Calculated properties

According to LAK on r2SCAN geometries, a Ga atom (bonded to 4 O; to 5 O without the defect; 2.88 Å from the defect) at an O vacancy (charge +2; the missing O was bonded to 1 In, 2 Ga and 1 Zn; nearest metals In at 2.3 Å, Zn at 2.3 Å, Ga at 2.4 Å, Ga at 2.7 Å and Ga at 2.9 Å) in InGaZnO4 in the amorphous phase (remark: such values missed their lab check; a learned potential made the glass; includes a lasting rearrangement of the glass) has a ⁷¹Ga quadrupole coupling C_Q (eQV_zz/h) of 29.5 MHz.